Simulation summary

- MoC(001) surface (Immm): DFT-r2SCAN surface energy 2.38 J/m2
- Sn5As6 (P-3m1): DFT-r2SCAN energy of formation -0.02 eV/atom
- Sc2RuPd(001) surface (Pmma), sites: 2: the study of adsorption in the RPA (on RPBE's orbitals and structures) energy of H on one atom less that at its best other site, in the RPA 0.42 eV, energy of CO on one atom less that at its best other site, in the RPA 0.11 eV
- Cs2Be17NiHf18SnTe17 (C2): r²SCAN+rVV10 mean surface energy of the equilibrium shape 0.35 J/m², share of the equilibrium shape on its main form of face 74 %, flatness of the equilibrium shape 6.7, elongation of the equilibrium shape 1.02, sphericity of the equilibrium shape 0.55, formation energy of a 5 nm particle -0.517 eV per atom
- Ni6Zn2Ga3Al (P3m1): DFT-r2SCAN density 8.45 g/cm³, energy above competing phases 12 meV/atom, cohesive energy 3.97 eV/atom, states at Fermi level 0.47 per eV per atom
- B2ONH (C2/m): DD-r²SCANH theoretical band gap 8.15 eV
- SO2F2 (Fmm2), (311) surface: r²SCAN+rVV10 surface energy 0.13 J/m2
- KTlIn2Se4(110) surface (P4/mcc): r²SCAN+rVV10 ionization energy 4.43 eV